a free-standing (001) film of 6 cation layers cut from polar orthorhombic (Pca21) Hf0.5Zr0.5O2, polar axis c, Hf and Zr in alternate planes, with 2 H2O taken up on each face and 1 × (H⁺ taken off on the positive face and H⁺ added on the negative face) per 26 Å² cell by r2SCAN+rVV10 (remark: not checked against measurements) => d_avg(OH–cation) for 2-fold coordination at the negative polar surface 2.19 Å, mean Bader charge on OH bonded to 2 cations at the negative polar face -0.69 e, average length of the bond from H₂O to its 1 coordinating metal ion at the negative polar termination 2.28 Å, average Bader charge of H₂O coordinated to 1 cation on the negatively polarized surface -0.02 e
Pbcn HfO₂ (111) slab in vacuum (5 cation layers), indexed in a 4.9 × 5.7 × 5.2 Å basis, double-sided H₂O adsorption, 4 per side per 48 Å² cell by r2SCAN+rVV10 (remark: not checked against measurements; some molecules are loosely bound and turn easily; sensitive to the arrangement of H) => mean bond length of OH with 2 nearest-neighbour cations at the face of higher vacuum energy 2.14 Å, atoms-in-molecules (AIM) charge averaged over OH species bonded to 2 cations on the face with the higher-lying vacuum level -0.69 e, mean Bader charge of H2O bound to no cations (at the face with the higher vacuum level) -0.01 e, average bond length of H₂O bonded to 1 cation on the surface with the higher vacuum level 2.27 Å, average Bader charge of H₂O bonded to 1 cation on the surface with the higher vacuum level 0.02 e
a free-standing (100) film of 6 cation layers cut from monoclinic (P21/c) ZrO2, with 2 H2O taken up on each face per 28 Å² cell by r2SCAN+rVV10 (remark: not checked against measurements) => average M–OH bond length for surface OH coordinated to 2 cations 2.13 Å, average Bader charge of surface OH bonded to 2 cations -0.67 e, average bond length d_avg between surface H₂O and its 1 coordinating cation 2.22 Å, average Bader charge of surface H₂O bonded to 1 cation -0.01 e